We ran r2SCAN on HSE06 geometries on a defect pair of a substitutional As impurity at the Si site and a vacant O site in alpha-quartz silicon(IV) oxide (charge 0, spin 1/2, about C1 symmetry, nucleus: O with 2 Si at 1.62 to 1.63 Å, 1.63 Å from the atom with the most spin) and found that its nuclear quadrupole coupling constant of ¹⁷O is -5.30 MHz and its spin density integrated over the atom's Voronoi cell is 0.039 electrons.
When an interstitial Au atom in monoclinic hafnium(IV) oxide (P2_1/c) (charge +2, spin 1/2, about Ci symmetry, nucleus: O with 3 Hf at 2.02 to 2.12 Å, 4.69 Å from the atom with the most spin, mean of 2 alike) is calculated with r2SCAN on HSE06 geometries (remark: this charge is never the stable one), the nuclear quadrupole coupling constant of ¹⁷O is -0.70 MHz and the spin density integrated over the atom's Voronoi cell is 0.006 electrons.